PBEsol run on Ti3FeIr2 intermetallic (#123), (101) slab, thickness t = 11.2 Å finished: electronic density of states near the Fermi level (within about 0.2 eV) = 0.767 states/eV per atom
PBEsol run on palladium telluride (Pd3Te2), (010) film, about 11 Å thick, with selenium in place of the outermost tellurium finished: computed Eg = 0.00 eV
PBEsol run on CaAl2SiO6 (#9), tin atom occupying an aluminum lattice site (SnAl) (6-fold site), 1 out of 8 finished: substitutional energy = 5.48 eV
r²SCAN+rVV10 run on Ge8SSe7 (Cm), Bi substituting for Se (site 1 of 5), 1 in 14 finished: substitutional energy = 2.01 eV
r2SCAN run on PdCuAsO (#129), neutral antisite arsenic on the copper sublattice (AsCu), 32 atoms/cell finished: mean outward displacement of first-shell atoms from the defect site = -0.158 angstrom, maximum host-atom displacement = 0.244 angstrom
PBEsol run on WMo3SSe7 (P3m1), neutral Se interstitial, 36-atom cell, from the pure elements (remark: doubtful: it includes the strain energy of another functional's geometry) finished: E_form = 1.94 eV
MACE-MPA-0 (machine-learned potential) run on Rh4PtGa5 intermetallic (#123) finished: isotropic shear modulus μ (Hill approximation) = 32.81 GPa, VRH Young's modulus = 92.89 GPa, C11 = 221.2 GPa, C12 = 153.8 GPa, C13 = 176.4 GPa, C33 = 195.8 GPa
r2SCAN run on Cd4AtCl7 (P1) finished: enthalpy of formation = -1.22 eV atom⁻¹
PBEsol run on manganese boride (MnB2) (#191), nitrogen atom occupying a boron lattice site (NB), 1 out of 16 finished: electronic density of states near the Fermi level (within about 0.4 eV) = 0.371 states/eV per atom, net spin magnetization integrated over the cell = 0.000 Bohr magnetons, maximum spin magnetic moment on a single atom = 2.115 Bohr magnetons
r2SCAN run on Fr2PoCl4Br2 (#139), neutral polonium-site vacancy (VPo), 36-atom simulation cell, with respect to the elemental phases (remark: doubtful: the cell's symmetry or starting geometry may have kept it from a lower structure) finished: E_form = 7.31 eV
r2SCAN run on In3P2As(010) slab (#9), thickness t = 18.9 Å finished: surface formation energy = 0.65 J m-2
PBEsol run on magnesium zirconium oxide (MgZrO3) (#148), (0001) slab, thickness t = 9.4 Å finished: ionization energy = 5.68 eV